DFT results

LDA gives a neutral germanium-on-platinum antisite defect (Ge_Pt) in cubic IrPtGe (F-43m) (24-atom host supercell, chemical potentials taken from the elemental phases) (remark: doubtful) a formation energy of 1.61 eV.
GGA-PBEsol predicts that a slab cut parallel to the (001) plane of ZrAgAl (film thickness ~11 Å, plane indexed on the ordered lattice, Au replacing the outermost Ag atoms) has a nearest-neighbor distance averaged over all atoms of 2.704 angstrom, a thickness between the outermost atoms of 9.047 angstrom and a distance from a substituted site to the nearest host atom in the film of 2.710 angstrom.
GGA-PBEsol gives a (001)-oriented surface of orthorhombic Pt5Cu6Zn (Immm) (5.7 Å thin film) a density of electronic states g(E) within roughly 0.2 eV on either side of the Fermi level of 0.584 states/eV per atom.
r²SCAN predicts that bismuth substituting for silicon (Bi_Si) in tetragonal SrCu2SiS4 (I-42m) (sublattice concentration 1/4) has a cell parameter a of 6.184 angstrom, an average bond length at the dopant site (4 nearest neighbors) of 2.581 angstrom and a relative change in volume per atom of 6.018 %.
rVV10 predicts that a two-dimensional (2D) nanosheet of monoclinic NbWS2Te2 (Cm) (1-layer-thick film) has an energy of cleavage of 0.48 J/m2.
r²SCAN predicts that monoclinic Zn8S6TeSe (Pm) has a mean atomic volume of 21.0 A^3/atom.
GGA-PBEsol predicts that a neutral indium-on-barium antisite defect (In_Ba) in trigonal BaInCrF6 (P3m1) (supercell size: 54 atoms) has a M_tot per cell of 17 Bohr magnetons and a max. atomic spin moment m_s of 2.403 Bohr magnetons.
r2SCAN+rVV10 gives Ag2MoBr6 (R-3) a density of electronic states g(E) within roughly 0.2 eV on either side of the Fermi level of 0.547 states/eV per atom, a spin polarization near E_F of 96.74 % and a max. atomic spin moment m_s of 1.954 Bohr magnetons.
GGA-PBEsol gives rhombohedral YSc3Ru6Ni2 (R3m) a mean atomic volume of 15.6 A^3/atom.
HSE predicts that a (010)-oriented surface of monoclinic ScBi2AlO6 (P21/c) (5.6 Å thin film) has a calculated band-gap energy of 3.27 eV.
In the lab, bulk ZnSe (cubic, F-43m) shows a band gap of 2.67 eV (300 K). r²SCAN gives a (11-20)-oriented surface of rhombohedral ZnSe (zinc selenide) (R3m) (4.0 Å thin film) a calculated band-gap energy of 3.19 eV.
GGA-PBEsol gives a neutral vacant gold site (Va_Au) in tetragonal Y4Rh3Au (P4/mmm) (32-atom host supercell, chemical potentials taken from the elemental phases) a formation energy of 1.89 eV.